DFT results

| compound | space group | system | method | result |
|---|---|---|---|---|
| Nb2Ni3RhAl6 | I4mm | at 20 gigapascals | hybrid DFT (HSE06) | N(E) within ~0.4 eV of EF 0.325 states/eV per atom |
| Sn2Cu | I4/mcm | - | DFT-PBEsol | N(E) within ~0.4 eV of EF 0.399 states/eV per atom; maximum zone-centre vibrational frequency of the computational cell 142.7 cm⁻¹ |